DFT results

Formula; Symmetry; Theory; Rigidity modulus [GPa]; Tensile modulus [GPa]; measured
cubic perovskite MoBaO3; -; PBEsol; 98; 253; shear modulus = 94 GPa (cubic perovskite)
tetragonal Nb3Sr2RbO10; P4/mmm, No. 123; r2SCAN; 33; 89; -
trigonal Zr2HfSe6; P-3m1, No. 164; r2SCAN+rVV10; 24; 59; -
orthorhombic NiPrGe2; Cmcm, No. 63; r2SCAN; 56; 142; -
TiNb3Ni12; Pmm2; r2SCAN; 82; 220; -
hexagonal InNiY; P-62m, No. 189; r2SCAN; 32; 87; -
trirutile cobalt tantalate; -; r2SCAN; 90; 236; -
monoclinic Dy6C3S2; C2/m, No. 12; r2SCAN; 67; 163; -